Computed values

crystal, symmetry, system, method, remark, highest-frequency Γ mode without LO–TO splitting [cm-1]
tetragonal YNiP2, No. 119, -, PBEsol, without LO-TO splitting, 390
tetragonal CsRbGeCl4, No. 107, "+2% [110] uniaxial strain, lateral dimensions fixed", PBEsol, without LO-TO splitting, 202
monoclinic Ta6O, No. 12, -1.2% (001) biaxial strain, r2SCAN, without LO-TO splitting, 650
CsMg4PAs2, P4/mmm, -, HISS, without LO-TO splitting, 330
monoclinic Mg2Hf2AsP3, No. 6, under an applied pressure of 6 GPa, r2SCAN, without LO-TO splitting, 357
triclinic TeSe3O, No. 1, +1% (010) biaxial strain, r2SCAN, without LO-TO splitting, 694
FeCd2Ag, P4/mmm, "+3% biaxial strain in the (001) plane, other dimensions held", r2SCAN, without LO-TO splitting, 167
HfIr2Cu, P4/mmm, -, HSE06, without LO-TO splitting, 206